{"compound": "TS of the ligand exchange ScBr3(g) + SiH2Cl2(g) → ScHBr2(g) + SiHBrCl2(g)", "system": "reaction step 1 of 2 on the singlet potential energy surface", "method": "ωB97X-D3(BJ)", "d(Sc–Br) for the bond broken by the reaction [Å]": 2.60, "Mayer bond order (MBO) of the Sc–Br bond cleaved during the reaction": 0.62, "d(Si–H) for the bond broken by the reaction [Å]": 1.54, "Mayer bond order (MBO) of the Si–H bond cleaved during the reaction": 0.68, "d(Sc–H) for the bond formed by the reaction [Å]": 2.04, "Sc-H Mayer bond order (bond formed by the reaction)": 0.23}
{"compound": "pre-reaction complex of the gas-phase ligand exchange ScBr3 + BCl3 → ScBr2Cl + BBrCl2", "system": "total electron spin 0", "method": "ωB97X-D3(BJ)", "d(Sc–Br) for the bond broken by the reaction [Å]": 2.44, "Mayer bond order (MBO) of the Sc–Br bond cleaved during the reaction": 1.01, "d(B–Cl) for the bond broken by the reaction [Å]": 1.81, "Mayer bond order (MBO) of the B–Cl bond cleaved during the reaction": 1.04, "d(Sc–Cl) for the bond formed by the reaction [Å]": 2.61, "Sc-Cl Mayer bond order (bond formed by the reaction)": 0.40}